Calculations on SrMnTeO6 in P312, no. 149 (600 K) with r2SCAN+U yield a lattice thermal conductivity along the a axis within a single 100 nm grain of 4.7 W m⁻¹ K⁻¹, a lattice contribution to the thermal conductivity along b within one grain of size 100 nm of 4.7 W m⁻¹ K⁻¹ and a lattice contribution to the thermal conductivity along c within one grain of size 100 nm of 2.2 W m⁻¹ K⁻¹.
With DFT (r2SCAN), we obtain for Gd4Hf3O12 in P-1, no. 2 (600 K) a lattice thermal conductivity along the a axis within a single 100 nm grain of 2.7 W m⁻¹ K⁻¹, a lattice contribution to the thermal conductivity along b within one grain of size 100 nm of 3.0 W m⁻¹ K⁻¹ and a lattice contribution to the thermal conductivity along c within one grain of size 100 nm of 2.4 W m⁻¹ K⁻¹.
Calculations on RhSbS4 in C2/m, no. 12 (600 K) with r2SCAN+rVV10 yield a lattice thermal conductivity along the a axis within a single 100 nm grain of 0.98 W m⁻¹ K⁻¹, a lattice contribution to the thermal conductivity along b within one grain of size 100 nm of 12 W m⁻¹ K⁻¹ and a lattice contribution to the thermal conductivity along c within one grain of size 100 nm of 10 W m⁻¹ K⁻¹.
Calculations on Mg2ZnBN3 in P63/mmc, no. 194 (600 K) with DFT (r2SCAN) yield a lattice thermal conductivity along the a axis within a single 100 nm grain of 13 W m⁻¹ K⁻¹, a lattice contribution to the thermal conductivity along b within one grain of size 100 nm of 13 W m⁻¹ K⁻¹ and a lattice contribution to the thermal conductivity along c within one grain of size 100 nm of 5.1 W m⁻¹ K⁻¹.